DFT results

When Ca on Hf's site next to S on O's site in monoclinic HfO2 (space group P21/c) (charge -2, on the O site with 3 Hf at 2.04 to 2.14 Å) is calculated with r2SCAN, the average Bader charge of 2 O atoms 3.4 Å from the defect center is -1.35 e, the average Bader charge of 2 O atoms 3.5 Å from the defect center is -1.35 e, the q_Bader(O) for one atom 3.9 Å from the defect center (lower of 2 distinct values at this distance) is -1.35 e, the Bader charge of one O atom 3.9 Å from the defect center (higher value of the 2 types at that distance) is -1.29 e and the QTAIM charge of a single Hf atom 4.0 Å away from the defect centre is 2.62 e.